r2SCAN gives interstitial O near the interface of amorphous HfO2 on amorphous InGa3Zn2O8 (0.1 Å into the amorphous HfO2 from interface 2, bonded to 1 Hf + 2 O at charge +2, bonded to 2 Hf + 1 In at charge -2) (remark: one site in one model; a metastable level in HSE06; the glass itself may hold the carrier; not converged with the cell's size; the same calculation in HSE06 missed its lab check) a Fermi level above the amorphous InGa3Zn2O8 VBM at which charge states -1 and -2 have equal formation energy of 0.74 eV.